CuNb13O33 (space group C2/m), Dy replacing Cu, in the growth that favours it most by r2SCAN with HSE06 band edges (remark: further charges may be stable; By its imaginary polar vibration the perfect crystal would distort at 0 K, and these numbers are for the undistorted form) → E_form at the VBM (q = +2) -0.53 eV, E_form at the VBM (q = +1) 1.44 eV, E_form at the VBM (q = 0) 3.41 eV
La4Ga2O9 (space group P21/c), (011) surface, ending in 2 O (out of 3 O) over O, O, 2 Ga, 2 La, O (out of 3 O) and O, from the bulk band edges by hybrid DFT (HSE06) → conduction band minimum below the vacuum level 1.9 eV
BiMgVO5 (space group P2_1/c), Li replacing Mg by r2SCAN with HSE06 band edges → PL FWHM (300 K, electron capture, initial charge 0) 0.71 eV
Mg3MoN4 (space group Pmn2_1), Nb replacing Mo by DD-RSH-CAM (remark: further charges may be stable) → transition level (3+/0) above Ev 1.01 eV, transition level (3+/0) below Ec 4.10 eV, acceptor level (0/−) above Ev 1.16 eV, acceptor level (0/−) below Ec 3.95 eV
GaP (space group F-43m), interstitial vanadium diffusion, zinc-blende, doubly positive, unpaired electrons: 3 by hybrid DFT (HSE06) → 3D migration barrier 1.65 eV
ZrTiO4 (space group P2/c), interstitial O by r2SCAN with HSE06 band edges (remark: further charges may be stable) → zero-phonon line for hole capture in charge state -1 2.68 eV, relaxation energy for hole capture in charge state -1 2.13 eV
La4Se3 (space group R-3m) by r2SCAN+rVV10 → magnetic moment 0.0 μ_B/atom
Ta2NiS4 (space group P-3m1) by r2SCAN+rVV10 → formation energy from the elements -1.1 eV/atom
BaZr2F10 (space group C2/c), interstitial H, in the growth that favours it most by r2SCAN with HSE06 band edges → energy of defect formation with the Fermi level at the gap centre 0.34 eV
GdH3 (space group P63/mmc), (0001) surface, ending in H over GdH by DFT (r2SCAN) → magnetic moment within the atomic spheres of the uppermost Gd atoms 6.82 μ_B
HfO2, B_i diffusion, polar orthorhombic, singly negative by RPA+ on r2SCAN's orbitals (remark: this method missed its lab check) → barrier height for migration in the [1 0 0] direction 1.19 eV
zincblende GaAs (space group F-43m), B–vacancy complex (B_Ga–V_As) by hybrid DFT (HSE06) (remark: B_Ga–v_As can rearrange into a lower defect; v_As can rearrange into a lower defect) → Eb for B_Ga^{0} + V_As^{3+} -> (B_Ga–V_As)^{3+} (energy cost of separating the pair) 0.17 eV, Eb for B_Ga^{0} + V_As^{+} -> (B_Ga–V_As)^{+} (energy cost of separating the pair) 0.08 eV